DFT results

PBEsol ΔSCF on r2SCAN+rVV10 geometries predicts that a Ga atom (bonded to 3 C, and to O of the surface) of intact adsorbed GaEt3 on OH/NH-terminated β-Si3N4(0001) with 6.0 OH nm⁻² and 6.0 NH nm⁻² (adsorbed at an areal density of 0.67/nm²) (remark: its lab check passed, but had no case like this; the surface is metastable, as it has a lower form; its calibration, in a metal, may not carry over) has a Ga 2p3/2 binding energy (referenced to the vacuum level of the adsorbate-free surface, calibrated to one measured line) of 1121.41 eV.